## Rb6I5 (C2/m)
r2SCAN+rVV10 results
nearest-neighbour bond length d(Rb–I): 3.64 Å

## Ba3Zn (P4/mmm)
r²SCAN results
nearest-neighbour bond length d(Ba–Zn): 3.52 Å
Ba–Ba nearest-neighbor distance: 3.85 Å

## Y5Ru2O12 (C2/m)
r²SCAN results
nearest-neighbour bond length d(Ru–O): 1.93 Å
nearest-neighbour bond length d(Y–O): 2.25 Å

## Ba4RhPt (C2/c)
r2SCAN+rVV10 results
nearest-neighbour bond length d(Ba–Rh): 2.80 Å
nearest-neighbour bond length d(Ba–Pt): 3.05 Å

## ThBrCl (P3m1)
r2SCAN+rVV10 results
nearest-neighbour bond length d(Th–Cl): 2.91 Å
nearest-neighbour bond length d(Th–Br): 3.02 Å

## Rb2MgCrF6 (I4/mmm)
r2SCAN+U results
nearest-neighbour bond length d(Mg–F): 1.96 Å
nearest-neighbour bond length d(Cr–F): 2.00 Å
nearest-neighbour bond length d(Rb–F): 2.86 Å

## CrAs2F (P-1)
r²SCAN results
nearest-neighbour bond length d(Cr–F): 1.91 Å
As–As nearest-neighbor distance: 2.39 Å

## RbKBiF6 (P-31c)
r²SCAN results
nearest-neighbour bond length d(Bi–F): 2.14 Å
nearest-neighbour bond length d(K–F): 2.66 Å
nearest-neighbour bond length d(Rb–F): 2.83 Å

## Sr6PtAs2N (P21/c)
r2SCAN+rVV10 results
nearest-neighbour bond length d(Sr–N): 2.58 Å
nearest-neighbour bond length d(Sr–Pt): 2.95 Å
nearest-neighbour bond length d(Sr–As): 3.11 Å

## La6PN4 (Cmcm)
r²SCAN results
nearest-neighbour bond length d(La–N): 2.47 Å
nearest-neighbour bond length d(La–P): 2.97 Å

## ScNb6Cl18 (R-3)
r2SCAN+rVV10 results
nearest-neighbour bond length d(Nb–Cl): 2.43 Å
nearest-neighbour bond length d(Sc–Cl): 2.50 Å

## LaY2MgC (P4/mmm)
r²SCAN results
nearest-neighbour bond length d(Y–C): 2.49 Å
nearest-neighbour bond length d(La–C): 2.69 Å
nearest-neighbour bond length d(La–Mg): 3.52 Å

## ScPuNSe2 (P4/nmm)
r²SCAN results
nearest-neighbour bond length d(Pu–N): 2.25 Å
nearest-neighbour bond length d(Sc–Se): 2.52 Å

## Fe3Ga2 (C2/m)
r²SCAN results
Fe–Fe nearest-neighbor distance: 2.46 Å
nearest-neighbour bond length d(Fe–Ga): 2.52 Å

## Ba2P (Cmce)
r2SCAN+rVV10 results
nearest-neighbour bond length d(Ba–P): 3.16 Å

## UFe5Si3 (P4/mmm)
r²SCAN results
nearest-neighbour bond length d(Fe–Si): 2.34 Å
Fe–Fe nearest-neighbor distance: 2.46 Å
nearest-neighbour bond length d(U–Si): 3.03 Å